Computed values

## WSSe, sheet, two layers, parallel, Se over S
vdW-DF results
remark: doubtful
ionization potential: 6.0 eV

## CdBr2, sheet, two layers, turned 180°, Br over Br
DFT-LDA results
ionization potential: 7.2 eV

## BiSbSeTe2, sheet, two layers, turned 180°, Te over Sb
HSE03 results
remark: doubtful
ionization potential: 5.2 eV

## InSe, sheet, two layers, turned 180°, Se over In
HSE06@PBE results
ionization potential: 6.0 eV

## GaS, sheet, two layers, turned 180°, S over Ga
r2SCAN+D3(BJ) results
ionization potential: 6.3 eV

## GeSSe, atomically thin sheet
PBE+D3(BJ) results
remark: doubtful
ionization potential: 6.0 eV

## Bi2Se2Te, atomically thin sheet, bilayer, 180° twist, Se on top of Se
PBE+D3(BJ) results
ionization potential: 5.6 eV

## SnSe2 (tin(IV) selenide), atomically thin sheet, bilayer, parallel stacking, Se over Sn
HSE06@PBE results
ionization potential: 6.4 eV

## MoSe2, sheet, two layers, turned 180°, Se over a hollow
DFT-LDA results
ionization potential: 5.4 eV

## GeBi2Te4, atomically thin sheet, bilayer, 180° twist, Te above subsurface Te
DFT-LDA results
remark: doubtful
ionization potential: 5.1 eV

## WS2 (tungsten disulphide), atomically thin sheet, two monolayers stacked with a 180° twist, sulfur above tungsten
r2SCAN+rVV10 results
ionization potential: 5.5 eV

## PbHgTe2, atomically thin sheet, bilayer, 0° twist, Te at the hollow site
r2SCAN+rVV10 results
remark: doubtful
ionization potential: 5.3 eV

## PtSe2, sheet, two layers, parallel, Se over Pt
HSE06 hybrid DFT results
ionization potential: 5.7 eV

## SnSSe, atomically thin sheet, bilayer, parallel stacking, S over Se
PBE+D3(BJ) results
remark: doubtful
ionization potential: 5.6 eV

## CdCl2 (cadmium(II) chloride), atomically thin sheet
HSE03 results
ionization potential: 8.8 eV

## InTe, sheet, two layers, turned 180°, Te over a hollow
PBEsol+D3 results
ionization potential: 5.0 eV

## GaTe, sheet
DFT-LDA results
ionization potential: 5.6 eV

## ordered In0.5Ga0.5S, atomically thin sheet, 2L, parallel orientation, S eclipsing S
PBE+D3(BJ) results
remark: doubtful
ionization potential: 5.8 eV

## Hf2N2IBr, atomically thin sheet, two monolayers stacked with a 180° twist, iodine above hafnium
PBE+D3(BJ) results
remark: doubtful
ionization potential: 5.3 eV

## MoS2, sheet
DFT-LDA results
ionization potential: 6.2 eV

## Sb2SSeTe, atomically thin sheet, bilayer, parallel stacking, Te over Sb
PBE+D3(BJ) results
remark: doubtful
ionization potential: 5.8 eV

## AsSbSe2Te, atomically thin sheet, two monolayers stacked with a 180° twist, selenium above arsenic
HSE03 results
remark: doubtful
ionization potential: 5.5 eV

## Bi2S3 (bismuth trisulfide), atomically thin sheet, bilayer, 180° twist, S on top of S
HSE06@PBE results
ionization potential: 6.6 eV

## Bi2Se3 (bismuth triselenide), atomically thin sheet, bilayer, parallel stacking, Se over Bi
HSE06 hybrid DFT results
ionization potential: 6.0 eV